Computed values

- trigonal HgZn3Se3Te (P3m1): Stillinger-Weber (force field) elastic tensor component C44 20.63 GPa, ν (Hill average) 0.336, polycrystalline longitudinal sound velocity 3.982 km s⁻¹, polycrystalline transverse sound velocity 1.981 km s⁻¹, Debye temperature from elastic constants 225.8 K
- YTeH (P63/mmc): PET-OMat-S (machine-learned potential) elastic tensor component C44 56.03 GPa, ν (Hill average) 0.145, polycrystalline longitudinal sound velocity 4.454 km s⁻¹, polycrystalline transverse sound velocity 2.870 km s⁻¹, Debye temperature from elastic constants 346.4 K
- SrCoZn6 (P4/mmm): PET-OMat-S (machine-learned potential) elastic tensor component C44 8.45 GPa, ν (Hill average) 0.395, polycrystalline longitudinal sound velocity 3.551 km s⁻¹, polycrystalline transverse sound velocity 1.479 km s⁻¹, Debye temperature from elastic constants 188.0 K
- rhombohedral Al5PAsSb3 (R3m): PET-OMat-S (machine-learned potential) elastic tensor component C44 28.06 GPa, ν (Hill average) 0.262, Vickers hardness (empirical model) 4.764 GPa, polycrystalline longitudinal sound velocity 5.110 km s⁻¹, polycrystalline transverse sound velocity 2.902 km s⁻¹, Debye temperature from elastic constants 320.7 K
- tetragonal Ta3CuZn2 (P4/mmm): MACE-MPA-0 (machine-learned potential) elastic tensor component C44 106.7 GPa, ν (Hill average) 0.335, polycrystalline longitudinal sound velocity 4.244 km s⁻¹, polycrystalline transverse sound velocity 2.116 km s⁻¹, Debye temperature from elastic constants 282.6 K
- LaCuGa6 (P4/mmm): PET-OMAD-S (machine-learned potential) elastic tensor component C44 34.43 GPa, ν (Hill average) 0.339, polycrystalline longitudinal sound velocity 3.830 km s⁻¹, polycrystalline transverse sound velocity 1.890 km s⁻¹, Debye temperature from elastic constants 240.0 K
- rhombohedral InGa4P4Sb (R3m): PET-OMAD-S (machine-learned potential) elastic tensor component C44 28.44 GPa, ν (Hill average) 0.298, Vickers hardness (empirical model) 4.711 GPa, polycrystalline longitudinal sound velocity 4.793 km s⁻¹, polycrystalline transverse sound velocity 2.570 km s⁻¹, Debye temperature from elastic constants 302.8 K
- OsPdBi (F-43m): optB88-vdW elastic tensor component C44 21.32 GPa, ν (Hill average) 0.448, polycrystalline longitudinal sound velocity 3.267 km s⁻¹, polycrystalline transverse sound velocity 1.002 km s⁻¹, Debye temperature from elastic constants 122.3 K
- cubic CoNi3S4 (P-43m): DFT-PBEsol elastic tensor component C44 20.78 GPa, maximum spin magnetic moment on a single atom 0.914 μ_B, ν (Hill average) 0.303, polycrystalline longitudinal sound velocity 4.522 km s⁻¹, polycrystalline transverse sound velocity 2.403 km s⁻¹, Debye temperature from elastic constants 318.6 K
- MgAg2GeSe4 (I-4): PET-MAD-S 1.6 (machine-learned potential) elastic tensor component C44 17.38 GPa, ν (Hill average) 0.372, polycrystalline longitudinal sound velocity 3.582 km s⁻¹, polycrystalline transverse sound velocity 1.617 km s⁻¹, Debye temperature from elastic constants 183.8 K
- tetragonal YZrSb (P4/nmm): PET-MAD-S 1.6 (machine-learned potential) elastic tensor component C44 37.72 GPa, ν (Hill average) 0.297
- tetragonal Ca2RhLiN (P4/mmm): PET-OMat-S (machine-learned potential) elastic tensor component C44 27.18 GPa, ν (Hill average) 0.253, polycrystalline longitudinal sound velocity 5.634 km s⁻¹, polycrystalline transverse sound velocity 3.239 km s⁻¹, Debye temperature from elastic constants 397.1 K